DFT results

| Crystal | Symmetry | System | Method | Remark | Average electron effective mass [m_e] |
|---|---|---|---|---|---|
| monoclinic scandium tantalate (ScTaO4) | P2_1 | [100]–[010] shear strain: +3% | DFT (PBEsol) | - | 1.96 |
| monoclinic gallium fluoride Ga2F3 | C2/m | - | MS-PBEl | - | 0.67 |
| triclinic C10H8Br2Cl2N2Pd | P-1 | external pressure of 2 GPa | TASK | doubtful | 8.98 |
| tetragonal barium chromate (BaCrO4) | I4_1/a | external pressure of 10 GPa | DFT (PBEsol) | - | 3.31 |
| NbF5 | P4/n | - | r2SCAN+D3(BJ) | doubtful | 3.01 |
| tetragonal Ge2Sn3ZnO6 | P4mm | external pressure of 0.5 GPa | HSE06 hybrid DFT | - | 0.36 |
| rhombohedral magnesium lanthanum titanium oxide MgLa2TiO6 | R-3 | - | TM | doubtful | 2.21 |
| monoclinic sodium indium bromide NaIn2Br3 | C2/c | C2 ordering, 56% unlike pairs | r2SCAN meta-GGA | - | 0.41 |
| cubic lead scandium bismuth oxide Pb2ScBiO6 | Fm-3m | lattice fixed to that of Ba2ScBiO6 | DFT (PBEsol) | - | 0.44 |
| monoclinic hafnium aluminum fluoride HfAl2F8 | C2/m | +2% isotropic strain within the (010) plane | TM | doubtful | 7.24 |
| rhombohedral Pb7SSe4Te2 | R-3m | +0.8% uniaxial strain parallel to [11-20] | DFT (PBEsol) | doubtful: the gap is so narrow that the bands may be inverted | 0.11 |
| C6H6IP | P21/m | at 2 GPa | r2SCAN+D3(BJ) | - | 1.03 |